First-principles data

[PBEsol] hexagonal Sc3GeN2 (P6_3/mmc): ΔEf = -1.69 eV per atom